Computed values

- a-SiO2 with OH coverage of 4.1 nm⁻², surface O atom (bonded to Si, and to Si of the adsorbate; 0.5 Å below the adsorbate-free surface's top heavy atom; one of 2 alike) beside the adsorbed product of the step O-H* + O-Si(SiCl3)Cl2* → (O)2Si(SiCl3)Cl* + HCl (earlier: Si2Cl6 binds at O-H and loses Cl as HCl; SiCl3 = trichlorosilyl), at a coverage of 0.69/nm²: HSE06 ΔSCF on r2SCAN+rVV10 geometries (remark: its lab check passed, but had no case like this; one small patch, and a learned potential made the glass; the surface is metastable, as it has a lower form; the product may have lower forms) O 1s core-level binding energy (CLBE, from the surface's pre-adsorption vacuum level, aligned to one measured peak) 538.16 eV, O 1s chemical shift referenced to the substrate's own O 1s line -0.01 eV
- native copper oxide modeled as Cu2O(100) with 5.6 bridging OH nm⁻², reaction Hf(OiPr)4 → Hf(OiPr)3* + OiPr* (with further changes of bonds; Hf(OiPr)4 = tetraisopropoxohafnium), 1.43 nm² periodic slab model: rev-vdW-DF2//r2SCAN+rVV10 (remark: r2SCAN+rVV10 missed its lab check on barriers; a lower path may exist; crowded by its periodic images) apparent barrier (transition state vs. separated reactants) -0.54 eV